Calculated properties

Crystal; Space group; Case; Theory; Remark; Result
BaSrTl2I6; R3; under uniaxial strain of +4.5% in the [0001] direction; mBEEF; -; "directionally averaged hole effective mass (harmonic mean) 1.033 mₑ; 50th-percentile optical transition energy 6.467 eV; E_strained − E_unstrained 2.465 meV per atom; longitudinal stress in uniaxial tension (+) or compression (−) 0.372 GPa"
Hf2PdS6; P-1; -; GLLB-SC; doubtful; directionally averaged hole effective mass (harmonic mean) 1.222 mₑ
LiLuO2; I41/amd; +1.5% (110) biaxial strain; DFT-PBEsol; -; "directionally averaged hole effective mass (harmonic mean) 0.965 mₑ; E_strained − E_unstrained 3.046 meV per atom; average of the two in-plane principal stresses (tension taken as positive) 3.102 GPa"
In5AlP4As2; P3m1; -; DFT-PBEsol; doubtful: the gap is so narrow that the bands may be inverted; directionally averaged hole effective mass (harmonic mean) 0.088 mₑ